DFT results

Cu$_{2}$Mg$_{2}$Sr$_{3}$P$_{4}$ (space group P$\bar{3}$m1, #164), temp. 600 K | r2SCAN | phonon frequency at 50% of cumulative κ$_{lat}$ (grain size 100 nm) 78 cm-1 | phonon frequency at 90% of cumulative κ$_{lat}$ (grain size 100 nm) 199 cm-1
barium antimonate (BaSb$_{2}$O$_{6}$) (space group P$\bar{3}$1m, #162), temp. 300 K | r2SCAN | phonon frequency at 50% of cumulative κ$_{lat}$ (grain size 100 nm) 87 cm-1 | phonon frequency at 90% of cumulative κ$_{lat}$ (grain size 100 nm) 293 cm-1
Ba6TeSe5 (space group C2/m), at 600 K | r2SCAN+rVV10 | phonon frequency at 50% of cumulative κ$_{lat}$ (grain size 100 nm) 50 cm-1 | phonon frequency at 90% of cumulative κ$_{lat}$ (grain size 100 nm) 88 cm-1
Ca$_{3}$P$_{4}$ (space group Fdd2, #43), temp. 600 K | r2SCAN | phonon frequency at 50% of cumulative κ$_{lat}$ (grain size 100 nm) 70 cm-1 | phonon frequency at 90% of cumulative κ$_{lat}$ (grain size 100 nm) 144 cm-1
TiAgTeO$_{6}$ (space group C2/c, #15), temp. 600 K | r2SCAN | phonon frequency at 50% of cumulative κ$_{lat}$ (grain size 100 nm) 70 cm-1 | phonon frequency at 90% of cumulative κ$_{lat}$ (grain size 100 nm) 209 cm-1
Al$_{2}$ScCON (space group R$\bar{3}$m, #166), temp. 300 K | r2SCAN | phonon frequency at 50% of cumulative κ$_{lat}$ (grain size 100 nm) 208 cm-1 | phonon frequency at 90% of cumulative κ$_{lat}$ (grain size 100 nm) 388 cm-1
CrTbTeO$_{6}$ (space group P$\bar{3}$1c, #163), temp. 300 K | r2SCAN+U | phonon frequency at 50% of cumulative κ$_{lat}$ (grain size 100 nm) 91 cm-1 | phonon frequency at 90% of cumulative κ$_{lat}$ (grain size 100 nm) 323 cm-1
Ba3Zn2P4 (space group C2/m), at 300 K | r2SCAN+rVV10 | phonon frequency at 50% of cumulative κ$_{lat}$ (grain size 100 nm) 51 cm-1 | phonon frequency at 90% of cumulative κ$_{lat}$ (grain size 100 nm) 128 cm-1
Bi$_{2}$HoO$_{4}$I (space group P4/mmm, #123), temp. 600 K | r2SCAN | phonon frequency at 50% of cumulative κ$_{lat}$ (grain size 100 nm) 71 cm-1 | phonon frequency at 90% of cumulative κ$_{lat}$ (grain size 100 nm) 321 cm-1
In$_{2}$FeTeO$_{8}$ (space group Cmmm, #65), temp. 600 K | r2SCAN+U | phonon frequency at 50% of cumulative κ$_{lat}$ (grain size 100 nm) 103 cm-1 | phonon frequency at 90% of cumulative κ$_{lat}$ (grain size 100 nm) 274 cm-1
GaCrV3Se8 (space group R3m), at 300 K | r2SCAN | phonon frequency at 50% of cumulative κ$_{lat}$ (grain size 100 nm) 54 cm-1 | phonon frequency at 90% of cumulative κ$_{lat}$ (grain size 100 nm) 96 cm-1
Ba2Mn(BO3)2 (space group R-3m), at 300 K | r2SCAN+U | phonon frequency at 50% of cumulative κ$_{lat}$ (grain size 100 nm) 94 cm-1 | phonon frequency at 90% of cumulative κ$_{lat}$ (grain size 100 nm) 254 cm-1
CuFeAlO4 (space group P4122), at 300 K | r2SCAN+U | phonon frequency at 50% of cumulative κ$_{lat}$ (grain size 100 nm) 73 cm-1 | phonon frequency at 90% of cumulative κ$_{lat}$ (grain size 100 nm) 259 cm-1
Gd$_{2}$GeI$_{2}$ (space group P$\bar{3}$m1, #164), temp. 300 K | r2SCAN+rVV10 | phonon frequency at 50% of cumulative κ$_{lat}$ (grain size 100 nm) 53 cm-1 | phonon frequency at 90% of cumulative κ$_{lat}$ (grain size 100 nm) 116 cm-1
Li4Ba3As4 (space group Immm), at 600 K | r2SCAN | phonon frequency at 50% of cumulative κ$_{lat}$ (grain size 100 nm) 44 cm-1 | phonon frequency at 90% of cumulative κ$_{lat}$ (grain size 100 nm) 105 cm-1
GaYBa$_{2}$Te$_{5}$ (space group Cmc2$_{1}$, #36), temp. 300 K | r2SCAN+rVV10 | phonon frequency at 50% of cumulative κ$_{lat}$ (grain size 100 nm) 38 cm-1 | phonon frequency at 90% of cumulative κ$_{lat}$ (grain size 100 nm) 88 cm-1
Cl6PtTl2 (space group Fm-3m), T = 300 K | r2SCAN+rVV10 | phonon frequency at 50% of cumulative κ$_{lat}$ (grain size 100 nm) 27 cm-1 | phonon frequency at 90% of cumulative κ$_{lat}$ (grain size 100 nm) 160 cm-1
Sr$_{3}$Si$_{2}$As$_{4}$ (space group C2/c, #15), temp. 300 K | r2SCAN+rVV10 | phonon frequency at 50% of cumulative κ$_{lat}$ (grain size 100 nm) 60 cm-1 | phonon frequency at 90% of cumulative κ$_{lat}$ (grain size 100 nm) 124 cm-1
MnCo$_{2}$Se$_{4}$ (space group Fd$\bar{3}$m, #227), temp. 600 K | r2SCAN | phonon frequency at 50% of cumulative κ$_{lat}$ (grain size 100 nm) 61 cm-1 | phonon frequency at 90% of cumulative κ$_{lat}$ (grain size 100 nm) 143 cm-1
Pt$_{2}$BaS$_{3}$ (space group P4$_{1}$2$_{1}$2, #92), temp. 300 K | r2SCAN | phonon frequency at 50% of cumulative κ$_{lat}$ (grain size 100 nm) 55 cm-1 | phonon frequency at 90% of cumulative κ$_{lat}$ (grain size 100 nm) 365 cm-1
Ga$_{2}$ZnSeS$_{3}$ (space group P1, #1), temp. 300 K | r2SCAN | phonon frequency at 50% of cumulative κ$_{lat}$ (grain size 100 nm) 59 cm-1 | phonon frequency at 90% of cumulative κ$_{lat}$ (grain size 100 nm) 96 cm-1
CuGaSe2 (space group P3m1), at 300 K | r2SCAN | phonon frequency at 50% of cumulative κ$_{lat}$ (grain size 100 nm) 50 cm-1 | phonon frequency at 90% of cumulative κ$_{lat}$ (grain size 100 nm) 104 cm-1
Ca$_{3}$C$_{3}$Se (space group P1, #1), temp. 300 K | r2SCAN | phonon frequency at 50% of cumulative κ$_{lat}$ (grain size 100 nm) 74 cm-1 | phonon frequency at 90% of cumulative κ$_{lat}$ (grain size 100 nm) 206 cm-1
YWN3 (space group Cmcm), at 600 K | r2SCAN | phonon frequency at 50% of cumulative κ$_{lat}$ (grain size 100 nm) 96 cm-1 | phonon frequency at 90% of cumulative κ$_{lat}$ (grain size 100 nm) 390 cm-1
CaAsP (space group C2), at 600 K | r2SCAN | phonon frequency at 50% of cumulative κ$_{lat}$ (grain size 100 nm) 67 cm-1 | phonon frequency at 90% of cumulative κ$_{lat}$ (grain size 100 nm) 144 cm-1
SrIn2As2 (space group P63/mmc), at 600 K | r2SCAN+rVV10 | phonon frequency at 50% of cumulative κ$_{lat}$ (grain size 100 nm) 57 cm-1 | phonon frequency at 90% of cumulative κ$_{lat}$ (grain size 100 nm) 120 cm-1
Ag1 Al2 Cu1 Te4 (space group I-4, #82), T = 600 K | r2SCAN+rVV10 | phonon frequency at 50% of cumulative κ$_{lat}$ (grain size 100 nm) 35 cm-1 | phonon frequency at 90% of cumulative κ$_{lat}$ (grain size 100 nm) 95 cm-1
TaGdNaKO$_{5}$ (space group P4/nmm, #129), temp. 300 K | r2SCAN | phonon frequency at 50% of cumulative κ$_{lat}$ (grain size 100 nm) 54 cm-1 | phonon frequency at 90% of cumulative κ$_{lat}$ (grain size 100 nm) 357 cm-1
Fe$_{3}$BO$_{3}$F$_{3}$ (space group P6$_{3}$/m, #176), temp. 300 K | r2SCAN+U | phonon frequency at 50% of cumulative κ$_{lat}$ (grain size 100 nm) 73 cm-1 | phonon frequency at 90% of cumulative κ$_{lat}$ (grain size 100 nm) 216 cm-1
SnIn$_{2}$CdAs$_{4}$ (space group I$\bar{4}$2m, #121), temp. 600 K | r2SCAN+rVV10 | phonon frequency at 50% of cumulative κ$_{lat}$ (grain size 100 nm) 41 cm-1 | phonon frequency at 90% of cumulative κ$_{lat}$ (grain size 100 nm) 108 cm-1
Ce3Cu3Sb4 (space group I-43d), at 300 K | r2SCAN | phonon frequency at 50% of cumulative κ$_{lat}$ (grain size 100 nm) 54 cm-1 | phonon frequency at 90% of cumulative κ$_{lat}$ (grain size 100 nm) 122 cm-1
Mg5Te4S (space group P3m1), at 300 K | r2SCAN+rVV10 | phonon frequency at 50% of cumulative κ$_{lat}$ (grain size 100 nm) 53 cm-1 | phonon frequency at 90% of cumulative κ$_{lat}$ (grain size 100 nm) 107 cm-1